First-principles data

## PrAuO3 [R-3c], constrained to the PrCuO3 lattice
PBEsol results
theoretical band gap: 0.00 eV

## RhNi6Au [P4/mmm]
r2SCAN results
remark: doubtful: it includes the strain energy of another functional's geometry
formation energy: 0.05 eV/atom